HSE06 hybrid DFT run on GaIn3As4 in R3m, Sb_As center (site 3 of 4), sublattice concentration 1/16 finished: calculated occupied-unoccupied gap = 0.168 eV
DFT (PBEsol) run on Ga5As4Sb in Cm finished: calculated occupied-unoccupied gap = 0.019 eV
HSE06 hybrid DFT run on InAl5N6 in P3m1, O substituting for N (site 2 of 6), 16.7% O finished: calculated occupied-unoccupied gap = 0.000 eV
HSE06@PBE run on kieserite-type MgH2SeO5 in C2/c, neutral Mg-on-Se antisite, 36-atom cell finished: calculated occupied-unoccupied gap = 2.976 eV, net magnetic moment of the simulation cell (spin only) = 4 μ_B, largest local magnetic moment (spin contribution) = 0.534 μ_B
DFT-LDA run on WMoS3Se in P3m1, Bi_Mo center, dopant: Bi, 11.1% finished: calculated occupied-unoccupied gap = 0.000 eV
DFT (PBEsol) run on iridium(III) selenide (Ir2Se3) in Pbcn, Co_Ir center, dopant: Co, 6.25% finished: calculated occupied-unoccupied gap = 0.000 eV
PBE0 run on In2Al3As5 in C2, In_As⁰ center (site 3 of 3), 40-atom supercell finished: calculated occupied-unoccupied gap = 1.230 eV
DFT-LDA run on SnSi3 in P-4m2 finished: calculated occupied-unoccupied gap = 0.075 eV